DFT results

GAM predicts that a neutral missing Ga atom in a sheet of GaAlSe3 (supercell of 30 atoms) (remark: doubtful) has an ionization potential of 5.29 eV.
r2SCAN predicts that the (010) surface of MgHg2SSe2 (space group Cmc21) (10.9 Å film) has an ionization potential of 5.92 eV.
HISS+SOC predicts that the (11-20) surface of CdZn4Se4Te (space group R3m) (8.2 Å film) has an ionization potential of 6.14 eV.
HSE06 gives the (10-10) face of Pb2CdSTe2 (space group No. 164) (11.3 Å thick film) an ionization potential of 4.88 eV.